Simulation summary

CsCu5S3 in Pmma was studied in r2SCAN, where its net spin moment equals 0.0 μ_B/atom.

Within HSE06, AgNbCl6 in C2 is found to have a computed bandgap energy of 2.1 eV.

PtAu2 in I4/mmm (element: Au) was studied in PBEsol, harmonic, where its lowest Γ-point optical phonon frequency (PBEsol, negative if imaginary) equals 81 cm^-1, its PBEsol maximum zone-center phonon frequency without the nonanalytic term equals 154 cm^-1, its PBEsol frequency of the softest cell-doubling mode (negative values denote imaginary modes) equals 41 cm^-1, its largest imaginary phonon frequency from PBEsol (shown as negative, 0 if none) equals 0 cm^-1, its maximum lattice vibrational frequency at the PBEsol level equals 171 cm^-1 and its centroid of the PBEsol phonon density of states equals 104 cm^-1.

Within r2SCAN, rock-salt SnTe in Fm-3m is found to have a computed bandgap energy of 0.1 eV. Measurements on SnTe (Fm-3m) find a band gap of 0.18 eV (NaCl type, 300 K).

Within derived from perturbation theory for the dielectric response (r²SCAN), KPb2SbTe4 in R-3m is found to have a largest principal refractive index of 4.40 and a mean Born dynamical charge on Sb of 6.65 e.

zinc-blende BP in F-43m was studied in r2SCAN, where its rigidity modulus equals 174 GPa and its modulus of elasticity equals 388 GPa. Measurements on it find a shear modulus of 136 GPa and a Young's modulus of 324 GPa.

ZrBeB in P-6m2 was studied in r2SCAN, where its net spin moment equals 0.0 μ_B/atom.

Within HSE06, HgTaO3 in Amm2 is found to have a density ρ of 11.06 g cm⁻³ and a decomposition energy (negative if stable) of 307 meV per atom.

Within r2SCAN, KAgSe in P63/mmc is found to have a computed lowest direct bandgap of 0.57 eV.

ZnSiN2 in I-42d (temperature: 300, carriers: electrons, doping: 19) was studied in r2SCAN, where its second-best-axis μn at 300 K computed with AMSET equals 427 cm²/Vs, its AMSET n-type conductivity at 300 K for n = 10¹⁹ cm⁻³ equals 250 S/cm, its electron DP constant equals 4.1 eV and its high-frequency dielectric constant used as input to AMSET equals 4.8.

SrSb2SeF in Cmcm was studied in rev-vdW-DF2, where its E_form equals -1.6 eV atom⁻¹.

Within r2SCAN, PbF2 in P-62c is found to have a net spin moment of 0.0 μ_B/atom.

BaCaAs2O7 in P2_1/c was studied in r²SCAN+rVV10, where its E_form equals -2.3 eV atom⁻¹.

TlScTe2 in I4/mcm was studied in r²SCAN+rVV10, where its net spin moment equals 0.0 μ_B/atom.

LiZrSe2 in P-3m1 was studied in r²SCAN+rVV10, where its spectral width of the transparent region above the lowest plasmon frequency equals 0.23 eV, its width of the photon-energy range with indefinite permittivity equals 0.86 eV, its chroma equals 16, its L* colour parameter equals 63, its CIELAB a* equals -13 and its colour coordinate b* equals 10.

Within r2SCAN, LuInGa2O6 in Pna21 is found to have an electron DOS mass of 0.31 m_0, a m*e along the lightest axis of 0.30 m_0, a m*e along the heaviest axis of 0.32 m_0, an energy of the next band above the CBM at the same k-point, relative to the CBM of 2.02 eV, a density of states effective mass of holes mdh of 13.63 m_0 and a smallest principal effective mass of holes of 6.79 m_0.